First-principles data

Compound  Case  Method  Remark  Ferroelectric switching energy barrier [meV per formula unit]
wurtzite AlN alloyed with Ca and Ge at 25% and 25% of the cation sites, respectively  stress-free, single Al24Ca12Ge12N48 special quasirandom structure, lowest-barrier path found without constraints for polarization reversal in 48 formula units  GGA-PBEsol  not checked against measurements  38.9